Simulation summary

perovskite BaZrS3 (Pnma), -1.5% biaxial strain in the (010) plane; DFT (PBE); mean atomic volume: 25 A^3/atom
WS$_{2}$, sheet; DFT (PBE) (remark: doubtful); average electron effective mass: 0.31 m_0
LaGeAlTiO6 (F-43m); DFT (r2SCAN) (remark: doubtful); hole effective mass m$_{h}$* harmonically averaged over directions: 1.221 m_0
Ge$_{3}$Si$_{7}$ (Cm, no. 8); DFT (PBE); E$_{form}$: 0.0 eV/atom
HfTi3Si4 (Pmmm), at 2.5 GPa; DFT (r2SCAN); lattice constant a: 3.679 angstrom; b-axis length: 3.823 angstrom; c-axis length: 8.463 angstrom; ρ$_{calc}$: 6.061 g/cc; avg. NN distance r$_{NN}$: 2.653 angstrom; minimum distance from Hf to its nearest neighbors: 2.653 angstrom
SnPtSe$_{4}$ (P2/m, no. 10), (100) in-plane biaxial strain of +0.5%; rev-vdW-DF2; mean atomic volume: 23 A^3/atom
InGaBi2 (R3m); DFT-LDA; density of states within about 0.2 eV of the Fermi energy: 0.121 states/eV per atom
La$_{2}$Au$_{2}$SnAs (P$\bar{6}$m2, no. 187), (0001) in-plane biaxial strain of -1%; DFT (PBE); density of states within about 0.2 eV of the Fermi energy: 0.886 states/eV per atom; E$_{strain}$: 2.043 meV atom⁻¹; mean in-plane stress (negative in compression): -1.179 GPa